compound & system & functional & remark & binding energy (positive if bound) relative to 2 free F atoms (Fermi level at the VBM of amorphous InGaZnO4) [eV] & binding energy (positive if bound) relative to 2 free F atoms (Fermi level at mid-gap of amorphous InGaZnO4) [eV] & binding energy (positive if bound) relative to 2 free F atoms (Fermi level at the CBM of amorphous InGaZnO4) [eV] \\
\hline
an O vacancy with added 2 F near the interface of amorphous SiO2 on amorphous InGaZnO4 (model 2) & 0.5 Å into the amorphous InGaZnO4 from interface 2 & HSE06 hybrid DFT & one site in one model; the defect moves or rebonds away from this site; a lower structure may be missing; not checked against measurements & 3.73 & 6.35 & 8.97 \\